Simulation summary

At the DFT-r2SCAN level, monoclinic Fe$_{2}$Pd$_{3}$Pt$_{2}$ (C2/m) shows a bulk modulus of 196 GPa.

According to DFT-r2SCAN, orthorhombic HfTaB$_{3}$ (Cmcm) has a states at the Fermi level per eV per atom of its element (Hf 5d) of 0.18, a states at the Fermi level per eV per atom of its element (Ta 5d) of 0.33 and a states at the Fermi level per eV per atom of its element (B 2p) of 0.046.

According to r²SCAN+rVV10, monoclinic CaSb$_{3}$Se$_{6}$ (P2$_{1}$/m) has an energy of formation of -0.63 eV/atom.

According to DFT-r2SCAN, HfCrSi (P-62m) has a net moment of 0.61 μB/atom.

At the DFT-r2SCAN level, tetragonal WFePd$_{14}$ (P4/mmm) shows a volume of 14.8 Å³/atom.

According to DFT-r2SCAN, orthorhombic Mg$_{4}$CoIn (Immm) has a states at the Fermi level per eV per atom of its element (Co 3d) of 0.32, a states at the Fermi level per eV per atom of its element (In 5s) of 0.025 and a states at the Fermi level per eV per atom of its element (In 5p) of 0.55.

According to DFT-r2SCAN, orthorhombic CaNi$_{5}$P$_{2}$ (Immm) has a unscreened plasma energy of free electrons of 3.22 eV, a least unscreened plasma energy over polarisations of 3.06 eV, a plasmonic quality −ε1/ε2 at 633 nm of 0.29, a sunlight absorbed by an opaque piece of 42 %, a daylight through a 10 nm film of 32 % and a mean interband ε2 from 800 to 2500 nm of 36.

At the DFT-r2SCAN level, monoclinic Sc$_{3}$PTe (P2$_{1}$/m) shows a mean Bader charge (Sc) of 1.27 e, a mean Bader charge (P) of -2.22 e and a mean Bader charge (Te) of -1.59 e.

According to DFT-r2SCAN, tetragonal YPtSn$_{2}$ (P4/nmm) has a volume of 23.5 Å³/atom.

At the DFT-r2SCAN level, monoclinic Li$_{3}$Rh$_{2}$PuS$_{6}$ (C2/m) shows a field gradient Vzz (Rh) of 0.37 ×10²¹ V/m² and a field gradient's asymmetry (Rh) of 0.18.

At the DFT-r2SCAN level, tetragonal CaPd$_{5}$In$_{2}$ (I4/mmm) shows an absorption of a small sphere in water (400 to 700 nm) of 24 μm²/μm³ and an absorption of a small sphere in water (700 to 1350 nm) of 6.1 μm²/μm³.

According to DFT-r2SCAN, SrPtGa (P63/mmc) has a reflectance (450 nm) of 54 %, a reflectance (550 nm) of 54 %, a reflectance (633 nm) of 47 % and a reflectance (650 nm) of 47 %.